Calculated properties

MACE-MPA-0 (machine-learned potential) gives a nanosheet of MoTe2 (+0.8% in-plane biaxial strain) an energy relative to the unstrained cell of 1.312 meV/atom and a mean in-plane stress, positive in tension of 0.692 N/m.
rev-vdW-DF2 gives WSeTe [P-3m1] (+1% biaxial strain in the (0001) plane) an energy relative to the unstrained cell of 2.520 meV/atom and a mean in-plane stress, positive in tension of 1.780 GPa.
PBE+D4 predicts that wurtzite BN ((0001) biaxial strain, ε = -1.2%) has an energy relative to the unstrained cell of 6.134 meV/atom and a mean in-plane stress, positive in tension of -13.79 GPa.
PET-MAD-S 1.6+D3(BJ) (machine-learned potential) gives aurivilliusite (Hg2OI) (uniaxial strain ∥ [100]: +1.6%) an energy relative to the unstrained cell of 1.129 meV/atom and a uniaxial stress, positive in tension of 0.912 GPa.
PBE+D3(BJ)+SOC predicts that cubic InAs [F-43m] (uniaxial strain ∥ [001]: -2%) has an energy relative to the unstrained cell of 1.506 meV/atom and a uniaxial stress, positive in tension of -0.827 GPa.
SevenNet-l3i5 (machine-learned potential) predicts that Sr2MnFeO6 [P4/mmm] ((001) biaxial strain, ε = +1.5%) has an energy relative to the unstrained cell of 2.573 meV/atom and a mean in-plane stress, positive in tension of 2.314 GPa.
DFT-PBE predicts that TaMo6 [Fmmm] (uniaxial strain ∥ [010]: +3%) (remark: doubtful) has an energy relative to the unstrained cell of 11.83 meV/atom.
DFT-PBEsol predicts that ScInN2 [R-3m] ((0001) biaxial strain, ε = +1%) has an energy relative to the unstrained cell of 3.195 meV/atom and a mean in-plane stress, positive in tension of 4.247 GPa.
DFT-PBEsol gives Ba2LaNbO6 [C2/m] ((010) biaxial strain, ε = -0.75%) an energy relative to the unstrained cell of 1.451 meV/atom and a mean in-plane stress, positive in tension of -1.792 GPa.
WC gives Sc3InN4 [R-3m] (uniaxial strain ∥ [1-100]: +1.5%) an energy relative to the unstrained cell of 2.871 meV/atom and a uniaxial stress, positive in tension of 5.217 GPa.
DFT-PBEsol predicts that NaGeNO [Pca21] (sheared by +3% between the [001] and [010] axes) has an energy relative to the unstrained cell of 1.548 meV/atom and a shear stress of 1.252 GPa.
DFT-PBE predicts that BaCaTi2O6 [Imm2] (uniaxial strain ∥ [100]: -3%) has an energy relative to the unstrained cell of 8.310 meV/atom and a uniaxial stress, positive in tension of -7.023 GPa.
WC predicts that HfZrO4 [Cmmm] (uniaxial strain ∥ [100]: +2%) has an energy relative to the unstrained cell of 5.883 meV/atom and a uniaxial stress, positive in tension of 7.383 GPa.
DFT-PBEsol predicts that Ru4GeSi3 [R3] (-2.4% uniaxial strain along [0001]) has an energy relative to the unstrained cell of 8.345 meV/atom and a uniaxial stress, positive in tension of -8.450 GPa.
DFT-PBE predicts that Ba2ZrPbO6 [Fm-3m] ((001) biaxial strain, ε = -2%) has an energy relative to the unstrained cell of 11.16 meV/atom and a mean in-plane stress, positive in tension of -5.820 GPa.
GFN1-xTB (tight binding) gives WZ AlAs (+1.5% [1-100] uniaxial strain, lateral dimensions fixed) an energy relative to the unstrained cell of 1.600 meV/atom and a uniaxial stress, positive in tension of 1.562 GPa.